Simulation summary

According to r2SCAN+rVV10, alphaII-VO5P (T = 300 K) has a lattice thermal conductivity κL of 10 W/m-K, a lattice thermal conductivity without isotope scattering of 10 W/m-K, a lattice thermal conductivity at a crystallite size of 100 nm of 6.8 W/m-K, a phonon thermal diffusivity Dph of 4.2 mm²/s, an isochoric volumetric heat capacity of 2.43 MJ/(m³ K) and an anharmonic phonon line width in % of frequency (heat-capacity-weighted average) of 1.4.

At the r2SCAN with spin–orbit coupling level, mobile electrons in Pt4Ti2ZrSb4 in I-42m, no. 121 (remark: The undoped crystal's own electrons and holes change the coefficient by 10 μV/K or more up to 10¹⁹ per cm³ at 900 K, and the second set's often at heavier doping and lower temperature too. Those values hang on the gap, and on giving electrons and holes the same relaxation time. HSE06 gives these bands a gap of 1.40 eV) shows an absolute Seebeck coefficient S(T = 600 K) at doping level N = 1e+18 cm⁻³ of -641 μV/K, an absolute Seebeck coefficient S(T = 600 K) at doping level N = 1e+19 cm⁻³ of -445 μV/K, an absolute Seebeck coefficient S(T = 600 K) at doping level N = 1e+20 cm⁻³ of -258 μV/K and an absolute Seebeck coefficient S(T = 600 K) at doping level N = 1e+21 cm⁻³ of -114 μV/K.